DFT results

r²SCAN+rVV10 predicts that a self-trapped electron in triclinic C₁₆H₁₆O₅S (space group No. 2) (remark: no self-trapped carrier was found) has a trapping energy of 0.00 eV. r2SCAN meta-GGA gives a self-trapped electron in Zn2SiO4 (space group I-42d) (remark: no self-trapped carrier was found) a trapping energy of 0.00 eV. r2SCAN meta-GGA gives a self-trapped electron in GaAlP2 (space group I-42d) (remark: no self-trapped carrier was found) a trapping energy of 0.00 eV. r2SCAN meta-GGA gives a self-trapped electron in monoclinic Na₂BeSiO₄ (space group No. 14) (remark: no self-trapped carrier was found) a trapping energy of 0.00 eV.